[r2SCAN+rVV10] antipolar orthorhombic (Pbca) ZrO2 with La on 6.25% of the cation sites, compensating vacancies on 1.56% of the O sites and uncompensated vacancies on 1.56% of the O sites, stress-free, one quasi-random Zr30La2O62 cell: effective number of nearest neighbors of La = 6.1, average length of bonds to La = 2.415 Å, effective number of nearest neighbors of Zr = 6.6, average length of bonds to Zr = 2.148 Å, effective number of nearest neighbors of O = 3.4, average length of bonds to O = 2.151 Å
[transition-state theory with Eckart tunneling on PBE0-D3(BJ)//ωB97X-D3(BJ)] gas-phase abstraction from BBr3 by SiH3 to form BBr2 and SiH3Br: log₁₀[k∞(100 °C)/(cm³ molec⁻¹ s⁻¹)] = -16.1, log₁₀[k∞(200 °C)/(cm³ molec⁻¹ s⁻¹)] = -15.6, log₁₀[k∞(300 °C)/(cm³ molec⁻¹ s⁻¹)] = -15.2, log₁₀[k∞(400 °C)/(cm³ molec⁻¹ s⁻¹)] = -14.9
[ωB97M-V//r2SCAN+rVV10] hydroxylated monoclinic HfO2(-111), with 2.3 terminal OH, 2.3 bridging OH and 2.3 H2O per nm², etch step HF(g) → F (on 1 Hf) + H (on 1 O) (HF splitting its H-F bond, starting over Hf and O), 1.31 nm² cell (remark: not checked against measurements): adsorption energy of the unreacted molecule (negative = exothermic) = -0.64 eV, ΔE_rxn (separated reactants → product) = -1.60 eV, relative energy of the most energetically favourable product found for the same dissociation (separated reactants taken as zero, bonding possibly unlike that in the equation) = -1.60 eV
[rev-vdW-DF2] an adlayer of SiCl on Pt(111), 1.29 nm² cell (remark: the surface itself rearranges): adlayer formation energy per adsorbate at 4.7 nm⁻², from SiH4(g), HCl(g) and H2(g) = -3.13 eV, adlayer formation energy per adsorbate at 7.8 nm⁻², from SiH4(g), HCl(g) and H2(g) = -2.82 eV
[hybrid DFT (HSE06)] Si• with Ge, O and Si back bonds near the interface of HfO2/SiO2 on Si0.5Ge0.5(001) coherently strained to Si, 0.6 Å into the Si0.5Ge0.5 from interface 1, its upper (001) face against SiO2 (remark: one site in one model; one charge is only metastable; this method failed its lab check on Si and SiC): defect level above the Si0.5Ge0.5 VBM for a change of charge from 0 to -1 with atoms frozen in the initial-state geometry = 1.16 eV, Franck-Condon shift in the final state of the 0 → -1 charge transition = 0.33 eV, defect level above the Si0.5Ge0.5 VBM for a change of charge from -1 to 0 with atoms frozen in the initial-state geometry = 0.35 eV, Franck-Condon shift in the final state of the -1 → 0 charge transition = 0.48 eV, 1D configuration coordinate offset ΔQ, charge states 0/-1 = 2.9 amu^½ Å
[r2SCAN-D4//ωB97X-D3(BJ)] gaseous SnH3(vinyl), name: trihydrido(vinyl)tin (remark: not checked against measurements): vertical ionization energy = 9.81 eV, adiabatic IE with rearrangement upon ionization = 7.59 eV
[PBEsol ΔSCF on r2SCAN+rVV10 geometries] hydroxylated (010) face of beta-Ga2O3 bearing 5.8 terminal and 5.8 bridging OH groups per square nanometer, surface O atom (bonded to 2 Ga, and to Hf of the adsorbate; 1.8 Å below the adsorbate-free surface's top heavy atom) beside the adsorbed product of the step O-H* + HfCl4 → O-HfCl3* + HCl, adsorption density 0.73 nm⁻² (remark: its lab check passed, but had no case like this; the product may have lower forms): binding energy Eb of the oxygen 1s level with respect to the vacuum level of the surface without adsorbates (calibrated to one measured line) = 536.00 eV, O 1s BE shift from the substrate signal = 0.23 eV
[harmonic transition-state theory on rev-vdW-DF2] *Ti(NH2)Br → *Ti(NH)Br + *H on the N/Ti-terminated TiN(100) facet (remark: this method missed its lab check on barriers; the barrier may be too low, as DFT didn't follow the whole path): log10 k_fwd (s⁻¹) at 200 °C = 5.8, log10 k_fwd (s⁻¹) at 300 °C = 7.0, log10 k_fwd (s⁻¹) at 400 °C = 7.9, log10 of the reverse reaction rate per site in s⁻¹ at unit coverages and 300 °C = 11.3
[transition-state theory on optB88-vdW//r2SCAN+rVV10] clean copper (111) surface, reaction [C5H9O2]* + HfCl4 → Cl* + [C5H9O2]HfCl3* at a full inhibitor layer of pivalic acid (bound by tBuCOOH → C5H9O2* + ½ H2; 3.4 per nm²), 1.48 nm² periodic slab, gas held at 10 Pa (remark: not checked against measurements; a chelated product may be lower; a product has no bond to the surface, and might desorb; from a constrained structure, not a true saddle; the top may be a constrained point on the way into the layer; with estimated vibrations): log10 of the backward rate constant (s⁻¹) at 250 °C = 2.0
[harmonic transition-state theory on rev-vdW-DF2] N(CH3)2 + N2H4 → HN(CH3)2 + NH2NH reaction with all species adsorbed on Hf/N-terminated HfN(100) (remark: this method missed its lab check on barriers; the program warned about an electronic state; a lower minimum than the products' lies just after the saddle): log10 of the reverse reaction rate per site in s⁻¹ at unit coverages and 300 °C = 11.4
[r2SCAN+rVV10] Sn-doped monoclinic HfO2 (P21/c) with 12.5% of cation sites substituted, no applied stress, one SQS realization with cell contents Hf28Sn4O64: mean net Bader charge of Sn = 2.61 e, mean net Bader charge of Hf = 2.72 e, mean net Bader charge of O = -1.36 e
[HSE06 on r2SCAN+rVV10 geometries] orthorhombic antipolar Hf0.5Zr0.5O2 (space group No. 61, Pbca) containing aluminum on 6.25% of its cation sites and charge-balancing oxygen vacancies on 1.56% of its O sites, epitaxially strained to the (111) plane of the polar phase at +3% biaxial strain, in its own lowest-energy orientation, single Hf15Zr15Al2O63 SQS (remark: not checked against measurements): calculated energy band gap (counting any defect levels) = 5.41 eV
[DFT-PBEsol] cation-codoped polar orthorhombic Hf0.5Zr0.5O2 containing Y (6.25% of cation sites) and Ta (6.25% of cation sites), (001) thin film under -2% epitaxial strain, equal biaxial, one Hf14Zr14Y2Ta2O64 SQS supercell, single-domain, Cartesian 1 along the longest lattice vector of the polar cell, 3 along +P with fluorite as the zero of polarization (remark: not checked against measurements): piezoelectric tensor element e33 = -0.83 C/m2, piezoelectric tensor element e31 = -0.85 C/m2, piezoelectric tensor element e32 = -1.57 C/m2, piezoelectric tensor element e15 = -0.02 C/m2, piezoelectric tensor element e24 = 0.90 C/m2
[rev-vdW-DF2] Mg_Al in γ-TiAl(110) (Al termination, depth 2.7 Å), reference cell for Miller indices: 4 atoms (remark: this method missed its lab check on pure metals): ΔE_sub (Mg from Mg(s), Al to Al(s)) = 1.29 eV, segregation energy ΔE_seg referenced to a like site 5.5 Å beneath the surface (negative values favour this site) = -0.06 eV
[r2SCAN+rVV10] organosilica glass (SiCOH) with equimolar CH3 and Si (model composition Si22C22O33H66), one Ne atom, at the minimum-energy site of one simulation cell, centre 2.54 Å from the closest atom of the guest-free glass, closest contact Ne···H = 2.61 Å (remark: not checked against measurements; the glass is a bond-switching model): solution energy (relative to the free gas, negative if bound) = -0.12 eV, vibrational zero-point contribution to the solution energy E_sol = 0.01 eV
[HSE06 (relaxed in HSE06) + transition-state theory with r2SCAN prefactors] vacant O site in amorphous In–Ga–Zn oxide (In:Ga:Zn = 3:1:1), simulation cell of 168 atoms, sample ID 5 (remark: a learned potential made the glass; not checked against measurements; corrected for the glass's own relaxation): Arrhenius activation energy of the defect diffusivity (q = +2, 100–400 °C) = 0.83 eV, log10 of the Arrhenius prefactor of the diffusivity in cm²/s for charge +2 between 100 and 400 °C = -2.6
[PBE0-D3(BJ) on r2SCAN+rVV10 geometries] OSG network (SiCOH) of composition Si32C16O48H32 whose bridging units are 25% CH2, reaction Si-C + HCl → Si-Cl + H-C of one molecule with one Si-C bond, at one 1.87 Å Si–C linkage selected for a low-energy saddle point, target Si bonded to 2 O and 2 C, leaving C to 2 H and 2 Si, with Si–C–X angles of 109°, 110° and 111° (remark: the same calculation in r2SCAN+rVV10 missed its lab check on reaction energies; the glass is a bond-switching model): reaction energy relative to the gas-phase molecule and the pristine glass (negative = exothermic) = -0.06 eV
[r2SCAN+rVV10] antipolar orthorhombic Pbca Hf0.5Zr0.5O2 with a germanium cation fraction of 6.25%, epitaxially strained to the (001) plane of the polar phase at 0% biaxial strain, in its own lowest-energy orientation, single Hf15Zr15Ge2O64 SQS: V per cation = 33.02 Å³, half the trace of the in-plane stress tensor (tensile positive) = 1.6 GPa
[DFT (r2SCAN)] monoclinic HfO2(001) sandwiched between Ti3AlC(001) electrodes, Hf atom (bonded to 7 O at 2.02 to 2.33 Å; 5.2 Å into the monoclinic HfO2(001) from the electrode's outer plane) in a stack (remark: one small model of the interface; the stack's own moments are left out): ground-state Bader charge of Hf = 2.72 e
[PBEsol on rescaled r2SCAN geometries] IrAl (Pm-3m) (remark: not checked against measurements): bulk ballistic conductance per unit area along [010] at 300 K = 0.343 ×10¹⁵ S/m²
[RPBE-D3//r2SCAN+rVV10] (3-dimethylaminopropyl)dimethylindium adsorbed on hydroxylated wurtzite ZnO(10-10), with 3.0 terminal OH, 3.0 bridging OH and 3.0 H2O per nm², molecular adsorbate, areal density 0.75 nm⁻² (remark: not checked against measurements): adsorption energy, defined as E(adsorbate/surface) − E(surface) − E(free adsorbate) = -0.77 eV
[ωB97M-V/SMD//B3LYP-D4] intermediate in the aqueous cleavage of the Ge-H bond of Ge(GeH3)F2-H (a cluster model of germanium) by HF, 3 further explicit waters, etchant at 1 mol/L, associative path; at this point: adduct: Wiberg bond order (WBO) of the germanium–hydrogen bond to the leaving group = 0.91, intrinsic atomic orbital (IAO) charge on the Ge center = 1.15 e, leaving-hydrogen IAO charge = -0.10 e
[transition-state theory on r2SCAN+rVV10] amorphous Al2O3 surface with an OH density of 7.2 nm⁻², reaction [CH3O3S]* + Mo(CO)6 → [CH3O3S]Mo(CO)5* + CO at a full inhibitor layer of methanesulfonic acid (bound by MeSO3H + OH* → CH3SO3* + H2O; 3.6 per nm²), less one molecule per cell,, 1.11 nm² periodic slab, gas held at 10 Pa (remark: not checked against measurements; one patch of a glass that a learned potential made; the slab has a lower form; with estimated vibrations): activation energy of the reaction from the adsorbed state, from the local Arrhenius slope at 250 °C = 1.48 eV, log10 of the pre-exponential factor for the reaction from the adsorbed state in s⁻¹ at 250 °C = 12.9, log10 of the forward rate constant from the adsorbed state (s⁻¹) at 250 °C = -1.4, log10 of the backward rate constant (s⁻¹) at 250 °C = 8.0, log10 of the reaction probability at 250 °C = -11.7
[PBEsol (partly with r2SCAN force constants) + T-matrix and Boltzmann transport] 4H-SiC, Pt on the Si site (Pt_Si), 4H phase, 1×10²⁰ cm⁻³ defects on Si h sites, charge state +2, without free-carrier scattering, orientationally averaged (remark: the same calculation in r2SCAN missed its lab check on dopants that give free carriers; the defect's scattering is probably a little low; from a small supercell, whose images affect the defect strongly): decrease in the lattice contribution to the thermal conductivity at 300 K = 70 %, 300 K thermal resistivity rise due to defects = 5.5 m K/kW
[HSE06-D3(BJ)//r2SCAN+rVV10] α-cristobalite SiO2(101) with 4.9 NH2 per nm², reaction aniline → NHPh* + H* (by N-H scission, opening one of the surface's Si-O bonds), 1.63 nm² cell (remark: r2SCAN+rVV10 missed its lab check on barriers; the slab has a lower form; the surface is metastable, as it has a lower form): activation barrier from the adsorbed state = 2.23 eV, ETS − E(separated reactants) = 1.45 eV
[PBE0-D3(BJ)] the gas-phase reaction Ta(NMe2)4 → Ta(NMe2)3 + NMe2: R(Ta-N_LG) in the reactant, LG = leaving group = 1.990 Å, total Wiberg-Mayer bond order to the leaving ligand = 0.96, k_rel (relaxed force constant) of the bond undergoing dissociation = 335 N/m, net Bader charge on the leaving group in the reactant = -0.57 e, vertical electronic dissociation energy (unrelaxed fragments) = 415 kJ/mol
[hybrid DFT (HSE06)] c-BN, Co on the B site (Co_B) (remark: less sure for a partly filled d or f shell; a charge may not be stable; the host's gap may be too narrow; this method missed its lab check): E(2+/+) - E_VBM = 0.01 eV, E_CBM - E(2+/+) = 5.78 eV
[optB88-vdW//r2SCAN+rVV10] clean tungsten (110) surface, reaction Hf(NEtMe)4 → C12H31HfN4* + H* (by C-H scission; Hf(NEtMe)4 = tetrakis(ethylmethylamido)hafnium) at a full inhibitor layer of aniline (bound by aniline → C6H6N* + ½ H2; 2.0 per nm²), surface cell area 1.48 nm² (remark: not checked against measurements): reaction energy to the adsorbed products, relative to the separated reactants = -1.30 eV
[optB86b-vdW on r2SCAN geometries] NiAl (Pm-3m), dissolved Si, rich limits set by the pure elements or spontaneous vacancies, ignoring other compounds (remark: the same calculation in r2SCAN missed its lab check; this route is in doubt): equilibrium activation energy Q for diffusion via Ni vacancies in the Ni-rich limit, measured from its lowest-energy site = 5.90 eV, activation energy for Al-vacancy-mediated diffusion at equilibrium under Ni-rich conditions, referenced to the most stable site = 2.47 eV, activation energy for Ni-vacancy-mediated diffusion at equilibrium under Al-rich conditions, referenced to the most stable site = 2.71 eV, equilibrium activation energy Q for diffusion via Al vacancies in the Al-rich limit, measured from its lowest-energy site = 3.53 eV
[ωB97M-V/SMD//B3LYP-D4 with no outer waters] [CdF(OH)(H2O)3] in water, distorted trigonal bipyramidal, singlet (remark: a structure keeps a stray imaginary mode): IAO partial charge of Cd = 1.57 e, intrinsic atomic orbital (IAO) partial charge of the F ligand = -0.88 e, average intrinsic atomic orbital (IAO) charge per coordinated water molecule = 0.05 e, IAO partial charge of the OH ligand = -0.83 e, IAO partial charge of the most positively charged hydrogen atom = 0.428 e
[DFT (r2SCAN)] a-InGaZnO (In:Ga:Zn = 1:1:2), O atom (bonded to 3 In and 1 Zn at 1.97 to 2.22 Å), melt-quench model no. 4, without defects (remark: such values missed their lab check; a learned potential made the glass): ¹⁷O quadrupolar coupling constant C_Q = -2.98 MHz, electric field gradient asymmetry parameter = 0.55
[B2GP-PLYP-D3(BJ)//ωB97X-D3(BJ)] GeClBr2 + Br⁺ + 2e⁻ channel in the electron ionization of gas-phase GeClBr3 (remark: not checked against measurements): thermochemical threshold Eth(0 K) = 14.78 eV